DFT results

AlTiN2 (I41/amd), Bi–vacancy pair moving on the N sublattice, an ordered alloy
functional: r²SCAN
Bader charge of Bi in the lowest-energy configuration: -1.69 e
m_Bi, lowest-energy state: 0.01 μ_B
defect-induced volume change upon relaxation, lowest-energy state: 28.4 Å3
nearest bismuth-aluminum separation in the lowest-energy state: 2.31 angstrom
nearest bismuth-titanium separation in the lowest-energy state: 2.42 angstrom
nearest bismuth-nitrogen separation in the lowest-energy state: 2.87 angstrom

excess Bi atom in non-crystalline W4N, relaxed from the largest voids, mean over sites
functional: r²SCAN
remark: a learned potential made the glass
Bader charge of Bi at the transition state of the easiest hop: -0.09 e
Bi Bader volume in the transition state for the lowest-barrier migration hop: 20.9 Å3
Bi magmom at the transition state of the easiest hop: 0 μ_B
closest-atom distance from Bi at the transition state of the lowest-barrier diffusion hop: 2.60 angstrom